Calculations on a neutral vacant Te site (Va_Te) (site 4 of 6) in trigonal CdHg5Te6 [P3m1] (supercell size: 36 atoms, reference: pure elements) with r²SCAN yield a formation energy of 1.4 eV.

With GGA-PBEsol, we obtain for a neutral Te antisite on the Ga site (Te_Ga) (next to 3 Se and 1 Te) in monoclinic Ga2Se2Te [Cc] (supercell size: 40 atoms, reference: pure elements) a formation energy of 2.4 eV.

With mBEEF, we obtain for a neutral C vacancy in Li2CO3 [P63/mcm] (36-atom cell, from the pure elements) (remark: doubtful: it includes the strain energy of another functional's geometry) a formation energy of 6.3 eV.

With BLYP, we obtain for a neutral vacant O site (Va_O) in monoclinic N5O2Zr5 [C2/m] (supercell size: 36 atoms, reference: pure elements) (remark: doubtful: it includes the strain energy of another functional's geometry) a formation energy of 6.0 eV.

With HSE, we obtain for a neutral Ga antisite on the Mg site (Ga_Mg) (12-fold site) in monoclinic CuGaMg4 [C2/c] (supercell size: 24 atoms, reference: pure elements) (remark: doubtful: it includes the strain energy of another functional's geometry) a formation energy of -0.2 eV.

Calculations on a neutral In self-interstitial (In_i) in tetragonal InLa2MgN [P4/mmm] (supercell size: 30 atoms, reference: pure elements) with r²SCAN yield a formation energy of 2.3 eV.

Calculations on a neutral vacant In site (Va_In) (site 1 of 5) in trigonal As6GaIn5 [P3m1] (supercell size: 36 atoms, reference: pure elements) with r²SCAN+D3(BJ)-ATM (remark: doubtful) yield a formation energy of 3.7 eV.

Calculations on a neutral Ta antisite on the Al site (Ta_Al) (next to 8 Al and 4 Ta) in tetragonal Al5RuTaTi [P4/mmm] (supercell size: 32 atoms, reference: pure elements) with r²SCAN yield a formation energy of 0.1 eV.

With r²SCAN+rVV10, we obtain for neutral Li in an interstitial position (Li_i) in trigonal AgCsF6Pb [P312] (supercell size: 27 atoms, reference: pure elements) a formation energy of -3.5 eV.

With HSE, we obtain for a neutral vacant Zn site (Va_Zn) in rhombohedral RuZn3Zr2 [R-3m] (supercell size: 24 atoms, reference: pure elements) (remark: doubtful: it includes the strain energy of another functional's geometry) a formation energy of 2.0 eV.

With HSE, we obtain for a neutral vacant Mo site (Va_Mo) in hexagonal Mo2Se2Te4W [P-6m2] (supercell size: 36 atoms, reference: pure elements) (remark: doubtful: it includes the strain energy of another functional's geometry) a formation energy of 3.6 eV.

With MACE-MPA-0 (machine-learned potential), we obtain for neutral O in an interstitial position (O_i) in rhombohedral Al9CaSr4 [R-3m] (supercell size: 28 atoms, reference: pure elements) a formation energy of -4.8 eV.

Calculations on a neutral vacant Hf site (Va_Hf) (site 1 of 2) in orthorhombic Hf2N4NbZr [Pmm2] (supercell size: 32 atoms, reference: pure elements) with MS1 (remark: doubtful: it includes the strain energy of another functional's geometry) yield a formation energy of 2.0 eV.

With GGA-PBEsol, we obtain for a neutral vacant In site (Va_In) in trigonal AlIn2La6 [P31m] (supercell size: 27 atoms, reference: pure elements) a formation energy of 1.8 eV.

Calculations on a neutral Si vacancy (site 2 of 4) in Ge7Si4C3 [R3m] (42-atom cell, from the pure elements) with r²SCAN yield a formation energy of 0.8 eV.

With r²SCAN, we obtain for a neutral vacant Nb site (Va_Nb) in rhombohedral Hf3N5NbTi [R3m] (supercell size: 40 atoms, reference: pure elements) (remark: doubtful) a formation energy of 0.8 eV.

With r²SCAN+D3(BJ), we obtain for a neutral vacant O site (Va_O) in double perovskite Ba2CdO6Te (supercell size: 30 atoms, reference: pure elements) a formation energy of 3.8 eV.

Calculations on a neutral N interstitial in Ta2CN [P-6m2] (32-atom cell, from the pure elements) with vdW-DF-C09 (remark: doubtful: it includes the strain energy of another functional's geometry) yield a formation energy of -1.2 eV.

With GGA-PBEsol, we obtain for a neutral vacant S site (Va_S) (site 1 of 7) in triclinic Bi2Pb3S6 [P-1] (supercell size: 44 atoms, reference: pure elements) a formation energy of 2.0 eV.

With optB88-vdW, we obtain for a neutral Sr self-interstitial (Sr_i) in tetragonal ordered Sr0.5Ca0.5MoO4 [I-4m2] (supercell size: 36 atoms, reference: pure elements) (remark: doubtful: it includes the strain energy of another functional's geometry) a formation energy of -0.2 eV.

Calculations on a neutral vacant Ta site (Va_Ta) in tetragonal Ge2TaTi2 [P4/mbm] (supercell size: 30 atoms, reference: pure elements) with HSE (remark: doubtful: it includes the strain energy of another functional's geometry) yield a formation energy of 3.3 eV.

Calculations on a neutral vacant Ti site (Va_Ti) (site 3 of 3) in trigonal C6Ti5Zr [P-3m1] (supercell size: 48 atoms, reference: pure elements) with PET-OMAD-S (machine-learned potential) (remark: doubtful: the cell's symmetry or starting geometry may have kept it from a lower structure) yield a formation energy of 9.2 eV.

With r²SCAN, we obtain for a neutral vacant Ga site (Va_Ga) (5-fold site) in tetragonal Ga2LaNiRh [P4/nmm] (supercell size: 30 atoms, reference: pure elements) a formation energy of 2.8 eV.

Calculations on a neutral Mg vacancy (6-fold site) in SrMg5Bi4 [P-3m1] (40-atom cell, from the pure elements) with GGA-PBEsol yield a formation energy of 1.4 eV.

Calculations on a neutral Ga self-interstitial (Ga_i) in hexagonal GaHf2N [P63/mmc] (supercell size: 32 atoms, reference: pure elements) with r²SCAN yield a formation energy of 0.5 eV.

Calculations on a neutral vacant Ni site (Va_Ni) in cubic Ni3Sb [Pm-3n] (Sb-rich case, periodic cell with 32 atoms) with r²SCAN yield a formation energy of 0.1 eV.

With LDA, we obtain for a neutral vacant La site (Va_La) in monoclinic Cu2LaMgSi2 [C2/m] (supercell size: 24 atoms, reference: pure elements) (remark: doubtful: it includes the strain energy of another functional's geometry) a formation energy of 4.8 eV.

Calculations on a neutral vacant Sb site (Va_Sb) in tetragonal ordered InAs0.75Sb0.25 [P-4m2] (supercell size: 32 atoms, reference: pure elements) with LDA (remark: doubtful: it includes the strain energy of another functional's geometry) yield a formation energy of 2.5 eV.

With GGA-PBEsol, we obtain for a neutral Ni antisite on the Se site (Ni_Se) in cubic Bi2Ni3Se2 [I213] (supercell size: 28 atoms, reference: pure elements) a formation energy of 2.3 eV.

Calculations on a neutral single vacancy (Va_Si) (site 1 of 9) in monoclinic silicon (Si) [P21/m] (supercell size: 36 atoms, reference: pure elements) with GGA-PBEsol (remark: doubtful: the cell, or its vacuum, may be too small for this result) yield a formation energy of 2.1 eV.

With r²SCAN, we obtain for a neutral Nb antisite on the Co site (Nb_Co) in cubic CoNbO6Sr2 [Fm-3m] (supercell size: 40 atoms, reference: pure elements) (remark: doubtful: the cells may be in different spin or electronic states, so their differences needn't come from the stated change) a formation energy of -3.5 eV.

With r²SCAN+rVV10, we obtain for a neutral O vacancy in Ba2LaFeO6 [Fm-3m] (30-atom cell, from the pure elements) (remark: not the ground state; doubtful: it includes the strain energy of another functional's geometry) a formation energy of 2.4 eV.